DFT results

r2SCAN predicts that an Al dangling bond (backed by three N) with added NH2 near the interface of Si3N4 on the polar faces of Al0.25Ga0.75N (site in Al0.25Ga0.75N, distance to interface 1 = 0.7 Å, Al0.25Ga0.75N(0001) metal face next to Si3N4) (remark: one site in one model; shallow levels aren't counted; a lower structure may be missing; its depth differs with its charge) has an equilibrium defect charge state across the full band gap of Al0.25Ga0.75N of 0.00 e.